CrSeBr (space group Pmmn)
functional: HSE06
computed electronic band gap: 1.06 eV

Ag<sub>2</sub>PuBr<sub>6</sub> (space group P2<sub>1</sub>/c)
functional: HSE06
computed electronic band gap: 0.99 eV

SmPtGe<sub>2</sub> (space group Immm)
functional: r2SCAN
remark: 4f levels left out
computed electronic band gap: 0.00 eV

Mg<sub>2</sub>InSbN<sub>4</sub> (space group Pmn2<sub>1</sub>)
functional: GW (G0W0@r²SCAN)
computed electronic band gap: 2.52 eV

Fr<sub>2</sub>AmBr<sub>4</sub> (space group I4/mmm)
functional: HSE06
computed electronic band gap: 1.85 eV

K5NpS6 (space group C2/m)
functional: HSE06
computed electronic band gap: 1.83 eV

Mg<sub>2</sub>CdPuO<sub>6</sub> (space group R3)
functional: HSE06
computed electronic band gap: 2.58 eV

ordered Ba<sub>0.25</sub>Sr<sub>0.25</sub>Ca<sub>0.5</sub>Te (space group P2/m)
functional: HSE06
computed electronic band gap: 2.23 eV

KBrF<sub>4</sub> (space group I4/mcm)
functional: GW (G0W0@r²SCAN)
computed electronic band gap: 7.69 eV

MnRuRhGe (space group F-43m)
functional: HSE06
computed electronic band gap: 0.00 eV

SrSbS<sub>3</sub> (space group C2/m)
functional: HSE06
computed electronic band gap: 0.93 eV

Gd4ON3 (space group Cmmm)
functional: HSE06
computed electronic band gap: 0.00 eV

Cs2Al2O(AsO4)2 (space group P-1)
functional: HSE06
computed electronic band gap: 5.93 eV

TiCrGeC (space group P-3m1)
functional: r2SCAN
computed electronic band gap: 0.00 eV

NbNiSb (space group Pnma)
functional: HSE06
computed electronic band gap: 0.00 eV

Mn<sub>3</sub>F<sub>8</sub>·12H<sub>2</sub>O (space group P-1)
functional: HSE06
computed electronic band gap: 2.80 eV